gaseous La(vinyl)Cl2, name: dichloro(vinyl)lanthanum by binary-encounter-Bethe (BEB) theory on Hartree-Fock orbitals with an ωB97M-V threshold (remark: not checked against measurements; Hartree-Fock's electronic state may differ from DFT's) → ⟨σ_ion v⟩ for Maxwellian electrons at kT_e = 2 eV 4.5e-16 m³/s, ⟨σ_ion v⟩ for Maxwellian electrons at kT_e = 3 eV 3.8e-15 m³/s, ⟨σ_ion v⟩ for Maxwellian electrons at kT_e = 5 eV 2.4e-14 m³/s, ⟨σ_ion v⟩ for Maxwellian electrons at kT_e = 10 eV 1.2e-13 m³/s
amorphous gallium zinc oxide (1:1 Ga:Zn) with one O replaced by Cl, at an O site originally bonded to Ga at 1.84 Å, Ga at 1.89 Å, Zn at 1.91 Å by HSE (remark: a learned potential made the glass; not checked against measurements; one site in one model; includes a lasting rearrangement of the glass) → (+/−) defect level below the bottom of the conduction band 0.08 eV
a-InGaZnO4 with OH coverage of 6.9 nm⁻², Ti atom (in Cl3Ti; bonded to 3 Cl, and to 2 O of the surface) of the adsorbed product of the step O-H* + TiCl4 → O-TiCl3* + HCl, coverage 0.86 per nm² by HSE06 ΔSCF on r2SCAN+rVV10 geometries (remark: its lab check passed, but had no case like this; one small patch, and a learned potential made the glass; the surface is metastable, as it has a lower form; its calibration, in a metal, may not carry over; the product may have lower forms; less sure, as electrons probably drifted into a level that the hole pulls down; less sure for a transition metal in a compound) → E_B(Ti 2p3/2) (adsorbate-free surface E_vac = 0, calibrated to one experimental line) 462.87 eV
amorphous Al2O3 with 7.2×10¹⁴ OH/cm², reaction O-[C3H9Si]* + Mo(NMe2)4 → O-Mo(NMe2)3* + [C3H9Si]NMe2 (Mo(NMe2)4 = tetrakis(dimethylamido)molybdenum) at a full inhibitor layer of (dimethylamino)trimethylsilane (bound by SiMe3(NMe2) + H* → SiC3H9* + C2H7N; 2.7 per nm²), less one molecule per cell,, 1.11 nm² cell by optB88-vdW//r2SCAN+rVV10 (remark: not checked against measurements; one patch of a glass that a learned potential made; the slab has a lower form) → reaction energy before product desorption, relative to the separated reactants -0.40 eV
gas-phase reaction CHCl3 → CHCl2 + Cl by a collision-limit estimate on CCSD(T)//PBE0-D3(BJ) (remark: not checked against measurements) → upper bound on log10(k∞/s⁻¹) at 200 °C -16.1, upper bound on log10(k∞/s⁻¹) at 300 °C -10.3, upper bound on log10(k∞/s⁻¹) at 400 °C -6.2
F on O's site in amorphous In2O3, mean over 3 sites with 3 In around the replaced O by HSE (remark: a learned potential made the glass; not checked against measurements; the sites that gave a value needn't be typical) → energy of the oxygen vacancy filling reaction with half a molecule of F2 (defect charge +2 unfilled and +1 filled, Fermi level at the conduction band minimum, negative if favoured) -3.80 eV
HfSiO4/Si(001), O atom (bonded to 1 Si at 1.63 Å and 2 Hf at 2.05 to 2.19 Å; 5.9 Å into the amorphous HfSiO4 from the interface) in a stack by HSE06 ΔSCF (remark: atoms' shifts narrowly missed their lab check; one small model of the interface) → O 1s chemical shift from the average binding energy in the bulk-like region of the amorphous HfSiO4 0.48 eV
amorphous Si3N4 with 4.3 NH2 and 4.3 NH per 100 Å² of surface, tetrakis(ethylmethylamido)hafnium adsorbed, 2.33 nm² cell by r2SCAN+rVV10 (remark: one patch of a glass that a learned potential made; the slab has a lower form) → Δμ_z of the cell on adsorption, with z along the outward normal and positive meaning positive end outward -0.74 e Å, ΔZPE for adsorption 0.07 eV, adsorption entropy ΔS_ads at 250 °C and 1 bar, harmonic approximation -258 J/(mol K)
surface reaction Ni(C2H4)Cl_ads → NiCl_ads + C2H4_ads at the Al/Ni-terminated (110) surface of NiAl by RPBE//rev-vdW-DF2 (remark: this method puts whole depositions too far uphill) → reaction energy for separately adsorbed reactants and products 0.82 eV
amorphous InZnO_x (In/Zn = 1/5), O atom (bonded to 4 Zn; 2.71 Å from the defect) at interstitial H (charge +1; as a hydroxyl; nearest metals Zn at 2.4 Å, Zn at 2.5 Å, Zn at 2.5 Å, Zn at 2.6 Å and Zn at 2.7 Å) by r²SCAN (remark: such values missed their lab check; a learned potential made the glass; includes a lasting rearrangement of the glass) → electric quadrupole coupling constant C_Q of the O-17 nucleus 2.26 MHz, asymmetry parameter η of the electric field gradient tensor 0.82
monoclinic (P21/c) ZrO2 with Al on 6.25% of the cation sites, Ge on 3.12% of the cation sites and compensating vacancies on 1.56% of the O sites, stress-free, one quasi-random Zr29Al2GeO63 cell by HSE06 on r2SCAN+rVV10 geometries (remark: not checked against measurements; the polar phase is strongly distorted) → energy referenced to the polar Pca21 structure -46.9 meV per formula unit
otherwise H-terminated 4H-SiC(0001) with bilayer steps, reaction SiHCl3(g) → SiHCl2* + Cl* (dissociative adsorption) at two neighbouring atoms of a step's edge (bare C and bare C), 2.62 nm² cell by r2SCAN+rVV10 → Si-C bond length of the newly formed bond in the product 1.93 angstrom, Cl-C bond length of the newly formed bond in the product 1.83 angstrom
Os + Os system (two neutral atoms in free space), lowest electronic state found by scalar-relativistic r2SCAN → energy of the next electron configuration found above the lowest at 1 Å separation 0.08 eV, energy of the next electron configuration found above the lowest at 1.1 Å separation 0.28 eV, energy of the next electron configuration found above the lowest at 1.2 Å separation 0.27 eV, energy of the next electron configuration found above the lowest at 1.3 Å separation 0.15 eV, energy of the next electron configuration found above the lowest at 1.4 Å separation 0.26 eV, energy of the next electron configuration found above the lowest at 1.5 Å separation 0.32 eV
a-InGaZnO (In:Ga:Zn = 1:3:2), Ga atom (neighbours O at 1.83, 1.85, 1.95 and 1.96 Å; nearest metal Zn at 2.91 Å; 7.13 Å from the defect) at an O vacancy holding one H (charge 0; as H on metal; the missing O was bonded to 2 Ga and 1 Zn; nearest metals Ga at 1.9 Å, Zn at 1.9 Å, Ga at 2.5 Å, Ga at 3.2 Å and In at 3.4 Å) by LAK on r2SCAN geometries (remark: not checked against measurements; a learned potential made the glass; the isotropic part lacks core polarization; this form is never the stable one in HSE06) → Ga-69 isotropic HFCC 38.5 MHz, principal value of A(⁶⁹Ga) with the smallest magnitude 37.0 MHz, intermediate-magnitude principal value of the ⁶⁹Ga hyperfine tensor 37.2 MHz, largest-magnitude principal component of the gallium-69 hyperfine interaction 41.2 MHz
gas-phase dissociation ZrCl4(OMe2)⁺ → ZrCl3(OMe2)⁺ + Cl by ωB97M-V//ωB97X-D3(BJ) (remark: not checked against measurements) → E_diss at 0 K 0.87 eV
amorphous SiO2 with 4.1×10¹⁴ OH/cm², reaction C11H19O2* + H2 → Hthd + H* at a full inhibitor layer of 2,2,6,6-tetramethyl-3,5-heptanedione (enol) (bound by Hthd + OH* → C11H19O2* + H2O; 1.4 per nm²), 1.45 nm² cell by ωB97M-V//r2SCAN+rVV10 (remark: r2SCAN+rVV10 missed its lab check on layers' densities and losses; one patch of a glass that a learned potential made; the reference surface relaxed to a lower form; the slab has a lower form) → transition-state energy relative to the adsorbed state 2.16 eV, TS energy relative to separated reactants 2.05 eV, reaction energy before product desorption, relative to the separated reactants 0.61 eV, overall reaction energy, separated reactants to separated products 1.62 eV, desorption energy of the gaseous by-product 1.01 eV